DFT results

Pb₆HgZnTe₈ (space group P2/m) by PBE => mean atomic volume 34.8 Å³/atom
SnPtS₄, isolated sheet, biaxially strained in plane by +2% by PBEsol => E_vac − E_VBM 6.37 eV
InGaP₂ (space group P3m1), (0001) biaxial strain, ε = -3% by r²SCAN => mean atomic volume 21.9 Å³/atom
La₃AlC (space group Pm3̄m) by r²SCAN => density of states within about 0.2 eV of the Fermi energy 0.627 states/eV per atom
η2-AlCu, +2.4% (001) biaxial strain, out-of-plane dimension fixed by PET-OMat-S (machine-learned potential) => energy relative to the unstrained structure 12.65 meV/atom, avg. in-plane stress (+ = tension) 5.636 GPa
SnWO5 (space group Pmn21), at 6 GPa by PBEsol => mean atomic volume 13.6 Å³/atom
Al₇As₆Sb (space group I4̄m2) by PET-OMAD-S (machine-learned potential) => lowest zone-centre optic mode frequency (negative when imaginary) 49.06 1/cm
CoAg₂Cu (space group R3m), -3% axial strain in the [0001] direction by PBEsol => total magnetic moment per atom 0.43 μ_B/atom
GaAlAsSb (space group Pmm2) by PBE => lowest zone-centre optic mode frequency (negative when imaginary) 66.98 1/cm
Zn₂SSe (space group P3m1) by LDA => modulus of rigidity (Hill average) 27.67 GPa, Young's modulus (Voigt–Reuss–Hill average) 74.90 GPa, C11 122.8 GPa, C12 70.95 GPa, C13 57.25 GPa
Ti2CGe MAX phase (space group P63/mmc), +2% uniaxial strain along [0001] by r²SCAN (remark: doubtful) => density of states within about 0.2 eV of the Fermi energy 0.396 states/eV per atom
InGa3P4 (space group Cm), +3.6% biaxial strain in the (100) plane, other dimensions held by HSE06@PBE => computed Eg^dir 1.386 eV
Hf₆CoBi₂ (space group P6̄2m), (0001) biaxial strain, ε = +3% by PET-OMAD-S (machine-learned potential) => energy relative to the unstrained structure 16.35 meV/atom, avg. in-plane stress (+ = tension) 4.302 GPa
SnGeSb₂Te₅ (space group Cm), +2% (010) biaxial strain, out-of-plane dimension fixed by LDA (remark: doubtful) => energy relative to the unstrained structure 6.234 meV/atom
IrPtGe2 (space group Pmn21), at 3 GPa by PBEsol => mean atomic volume 15.5 Å³/atom
RbLaO2 (space group R-3m) by LDA (remark: without LO-TO splitting) => highest Γ-point phonon frequency 421 1/cm
Ga2AlP2N (space group P3m1), -0.5% biaxial strain in the (11-20) plane by PBEsol => mean atomic volume 17.0 Å³/atom
Co₄NiAl₅ (space group P4/m), (001) biaxial strain, ε = -1.2% by PBEsol => density of states within about 0.2 eV of the Fermi energy 0.590 states/eV per atom, spin polarisation in the vicinity of the Fermi level 16.54 %, largest local magnetic moment (spin contribution) 0.153 Bohr magnetons, energy relative to the unstrained structure 2.322 meV/atom, avg. in-plane stress (+ = tension) -2.422 GPa
MnFePt (space group Fmm2) by PBEsol => computed band-gap energy 0.00 eV
AgAl₃ (space group I4/mmm) by PBEsol => in-plane ρλ product 6.530 10⁻¹⁶ Ω m², product of resistivity and electron mean free path along the c direction 7.204 10⁻¹⁶ Ω m²
orthorhombic GeS (space group Pnma) by rev-vdW-DF2 => bulk modulus B 32 GPa [observed: bulk modulus = 40.7 GPa (alpha-SnS type)]
LiCd₃ (space group P6₃/mmc) by r²SCAN (remark: doubtful) => density of states within about 0.2 eV of the Fermi energy 0.272 states/eV per atom
FeIrNi2 (space group Pmm2) by PBE => total magnetic moment per atom 1.11 μ_B/atom
ZnO by PBE => modulus of rigidity (Hill average) 41.10 GPa, Young's modulus (Voigt–Reuss–Hill average) 111.5 GPa, C11 188.4 GPa, C12 107.4 GPa, C13 93.76 GPa [observed: shear modulus = 46 GPa (wurtzite, Voigt average from measured single-crystal stiffnesses), Young's modulus = 123.5 GPa (ceramic, pore-free), C11 = 209.7 GPa (single crystal), C12 = 121.1 GPa (zincite, single crystal, 298 K), C13 = 104 GPa (zincite, single crystal, 298 K)]